Q: What does PBE0 give for orthorhombic GeSeS [#24] (remark: doubtful: it includes the strain energy of another functional's geometry)?
A: The enthalpy of mixing ΔH_mix from the I-42d end members GeSe2 and GeS2 is 6.198 meV atom⁻¹.